{"compound": "Nb4TiMo3", "space_group": "P4/mmm, No. 123", "method": "GGA-PBEsol", "atomic volume [A^3/atom]": 16.4}
{"compound": "Ba3SSe2", "space_group": "C2/c, No. 15", "method": "PET-OMAD-S (machine-learned potential)", "incompressibility [GPa]": 40}